Simulation summary

hybrid DFT (HSE06) gives a native As interstitial (As_i) in Ca2MgAs2 (Cmc21) a (+/2+) thermodynamic transition level above the valence band edge of 0.00 eV, a (+/2+) thermodynamic transition level below the conduction band edge of 1.89 eV, a (-/+) thermodynamic transition level above the valence band edge of 0.82 eV and a (-/+) thermodynamic transition level below the conduction band edge of 1.08 eV.

r2SCAN with HSE06 band edges predicts that Li replacing Cd (Li_Cd) in CuCdGaS3 (Cm) (in the growth that favours it most) has a formation energy at the VBM for charge state 0 of 0.56 eV and a formation energy at the VBM for charge state -1 of 0.63 eV.